Computed values

With r²SCAN, we obtain for MnSnO$_4$ [Cmmm] a theoretical band gap of 0.78 eV.

Calculations on CdSn$_2$O$_5$ [Cmcm] with GGA-PBE yield a volume of 14.6 Å³/atom.

Calculations on Pb$_2$BiVO$_6$ [P4/mmm] with GGA-PBE (remark: not the ground state) yield a theoretical band gap of 0.00 eV.

With r²SCAN, we obtain for Al2SbAs [P-4m2] a volume of 26.1 Å³/atom.

Calculations on KYBiTaO$_6$ [P4mm] with HSE06@PBE yield a theoretical band gap of 3.12 eV.

Calculations on ScTaO4 [P-4m2] with optB88-vdW yield a theoretical smallest direct gap of 2.964 eV.

Calculations on Ga$_4$N$_3$Sb [Amm2] with SevenNet-l3i5 (machine-learned potential) yield a volume of 16.5 Å³/atom.

With optB88-vdW, we obtain for WReS$_3$Se [P3m1] (remark: doubtful: it includes the strain energy of another functional's geometry) an energy of formation of -0.57 eV/atom.

With SevenNet-l3i5 (machine-learned potential), we obtain for NaCu3O2 [R-3m] a volume of 15.0 Å³/atom.

With GGA-PBE, we obtain for MgZnTe$_2$ [Cm] a volume of 31.8 Å³/atom.

Calculations on buetschliite (K$_2$CaC$_2$O$_6$) (-1% biaxial strain in the (0001) plane) with LDA yield an energy relative to the unstrained cell of 1.171 meV/atom and a mean in-plane stress, positive in tension of -1.454 GPa.

Calculations on NbCo$_2$ [P6$_3$/mmc] with GGA-PBEsol yield a net moment of 0.27 μB/atom.

Calculations on ZrTa$_2$C$_3$ [C2/m] with PET-MAD-S 1.6 (machine-learned potential) yield an energy of formation of -0.86 eV/atom.

Calculations on ZrNbSi$_2$ [Pmmm] (at 2.5 GPa) with PET-OMAD-S (machine-learned potential) yield a lowest optical phonon at the zone centre (negative if imaginary) of -68.49 cm⁻¹.

Experimentally, GeO2 (P42/mnm) has an optical gap of 5.35 eV (rutile, direct-allowed transition). With GGA-PBE, we obtain for rutile GeO$_2$ [P4$_2$/mnm] a theoretical band gap of 1.38 eV.

With HSE06@PBE, we obtain for ZrMoO$_5$ [Pm] (+1% biaxial strain in the (010) plane) a theoretical band gap of 2.57 eV.

With PET-OMat-S (machine-learned potential), we obtain for MnFeCoSn [F-43m] (-1.5% uniaxial strain along [110]) a volume of 13.2 Å³/atom.

With SevenNet-0+D3(BJ) (machine-learned potential), we obtain for GaIn3O6 [R3] a volume of 12.2 Å³/atom.

Calculations on InFe3Ga2O9 [Cmcm] with PBE+U yield a largest spin moment on one atom of 4.240 μB.

With SevenNet-l3i5 (machine-learned potential), we obtain for antiperovskite Co$_3$InN (-2% uniaxial strain along [111]) a volume of 11.4 Å³/atom.

With PBE+D3(BJ), we obtain for Nb$_2$S$_3$Se [P3m1] (+2% biaxial strain in the (0001) plane, other dimensions held) a density of states within about 0.2 eV of the Fermi level of 0.921 states/eV per atom, an energy relative to the unstrained cell of 9.982 meV/atom and a mean in-plane stress, positive in tension of 4.276 GPa.

Calculations on a sheet of GaTe with HSE yield a theoretical smallest direct gap of 2.568 eV.

Calculations on L10 NiMn [P4/mmm] with GGA-PBEsol yield a net moment of 2.21 μB/atom.

With GGA-PBEsol, we obtain for a nanosheet of SnSSe (remark: doubtful) an ionization energy of 6.31 eV.